DFT results

crystal, symmetry, case, theory, result
Li2WO4, Fd-3m, +1.2% biaxial strain in the (001) plane, revPBE, calculated min. direct gap 4.680 eV
Fe3TeO6, R3, -, r²SCAN, magnetization M 0.42 μB/atom